Calculated properties

Sr₃Ti₂SnO₉ (P4/mmm), -1.6% uniaxial strain parallel to [001] / rigid-ion Morse (force field) / atomic volume: 12.5 Å³/atom
SnSb₂Se₂Te₂ (R-3m), under biaxial strain of +1.6% in the (0001) plane, other dimensions fixed / r²SCAN / nearest-neighbor distance averaged over all atoms: 2.996 Å / shortest Sb–neighbor distance in the first coordination shell: 3.016 Å / longest Sb bond length in the first coordination shell: 3.254 Å
Ga₄As₃Bi (Pmm2), 2 GPa / GFN1-xTB (tight binding) / atomic volume: 26.1 Å³/atom
ZrSi₅C₆ (P3m1) / GGA-PBE (remark: without LO-TO splitting) / maximum zone-center phonon frequency (no LO-TO splitting): 900 cm⁻¹
Ga₂BC₂ (I4/mmm) / MACE-MPA-0 (machine-learned potential) (remark: without LO-TO splitting) / maximum zone-center phonon frequency (no LO-TO splitting): 1403 cm⁻¹
ZrHfO₄ (P2₁/c), under uniaxial strain of -2.25% in the [001] direction, other dimensions fixed / GGA-PBEsol / nearest-neighbor distance averaged over all atoms: 2.071 Å / shortest Hf–neighbor distance in the first coordination shell: 2.068 Å / longest Hf bond length in the first coordination shell: 2.074 Å
ZrTiSn₂S₈, nanosheet, biaxial in-plane strain ε = -3% / LDA / elastic strain energy: 20.68 meV/atom / mean normal membrane stress (tension positive): -3.228 N/m
Ag2InGaTe4 (Fmm2) / r²SCAN+D4 / atomic volume: 31.8 Å³/atom
HgMg₂S₂Se (P3m1) / PET-OMat-S (machine-learned potential) / elastic constant C44: 14.42 GPa
GaAl3O6 (Cm) / LDA / atomic volume: 9.4 Å³/atom
CaMg2PBi (P3m1), +1.2% biaxial strain in the (11-20) plane / MACE-MPA-0+D3(BJ) (machine-learned potential) / atomic volume: 25.0 Å³/atom
Co₇GeSi (P3m1), 9 GPa / PW91 / net spin moment: 0.93 μB/atom
Al₆P₅As (P3m1) / GFN1-xTB (tight binding) / polycrystalline shear modulus in the Voigt-Reuss-Hill approximation: 36.04 GPa / Hill-averaged Young's modulus: 92.11 GPa / elastic constant C11: 125.0 GPa / elastic constant C12: 45.22 GPa / elastic constant C13: 37.13 GPa / elastic constant C33: 133.0 GPa
ZnIn (Pmma) / GGA-PBE (remark: without LO-TO splitting) / maximum zone-center phonon frequency (no LO-TO splitting): 157 cm⁻¹
InGaSeTe (Ima2), -0.75% biaxial strain parallel to (001) / r²SCAN / elastic strain energy: 0.659 meV/atom / direction-averaged in-plane stress σip (positive for tension): -0.443 GPa
WZ InP / GGA-PBEsol / Debye characteristic temperature from elastic data: 292.6 K; vs experiment: InP (sphalerite, F-43m): Debye temperature 424 K (200 K, calorimetric, from heat capacity at the stated temperature)
MnGeN₂ (P3m1), +2% biaxial strain parallel to (0001) / HSEsol (remark: not the ground state) / net spin moment: 1.22 μB/atom
HgZn3S2Te2 (P3m1) / rev-vdW-DF2 / E_form: -0.51 eV atom⁻¹
Cs₂HgF₄ (I4/mmm), +3% biaxial strain parallel to (001) / WC / atomic volume: 23.1 Å³/atom
NbMnB₄ (Pmmm) / SCAN / electronic DOS in a window of about ±0.4 eV centered on the Fermi energy: 0.328 states/eV per atom / largest single-site spin moment (m_max): 3.217 μB
CsPbHBr₂ (P4/mmm) / LDA / atomic volume: 30.5 Å³/atom
Mg₃S₂Se (Cm) / r²SCAN / average of the 4 shortest interatomic distances from the Mg site: 2.490 Å
Mn₂Fe₃Ni₇ (Fmmm) / LDA / net spin moment: 1.38 μB/atom
CdGePAs (R3m), -2% uniaxial strain parallel to [0001] / PET-OMAD-S (machine-learned potential) / atomic volume: 24.0 Å³/atom
WAs₂ (I4/mmm) / GGA-PBE / atomic volume: 19.0 Å³/atom
AgCuAl2 (Cm) / EAM (force field) (remark: doubtful: it relaxed to a cell whose proportions differ from the given one's by over 8%) / polycrystalline shear modulus in the Voigt-Reuss-Hill approximation: 38.59 GPa / Hill-averaged Young's modulus: 104.6 GPa / Poisson's ratio (Voigt–Reuss–Hill average): 0.355 / polycrystalline longitudinal sound velocity: 5.369 km/s / vt (polycrystal): 2.544 km/s / Debye characteristic temperature from elastic data: 340.4 K
Ta2W3CN4 (I4/mmm), on the lattice of Ta2Nb3CN4 / GGA-PBE / electronic DOS in a window of about ±0.2 eV centered on the Fermi energy: 0.581 states/eV per atom
Na₄AsBr (I4/mmm) / GGA-PBE (remark: doubtful) / lowest optical phonon frequency at Γ (imaginary shown as negative): -45.78 cm⁻¹
Mo₂WN₃ (Cmc2₁) / GGA-PBEsol / electronic DOS in a window of about ±0.4 eV centered on the Fermi energy: 0.450 states/eV per atom
InGaP₂ (P3m1) / GFN1-xTB (tight binding) / lowest optical phonon frequency at Γ (imaginary shown as negative): 54.41 cm⁻¹
Zr₅SiSn₃ (P6₃/mcm) / SevenNet-l3i5 (machine-learned potential) / atomic volume: 21.5 Å³/atom
MoCr₂Tl₁₂ (Cm) / GGA-PBE / net spin moment: 0.38 μB/atom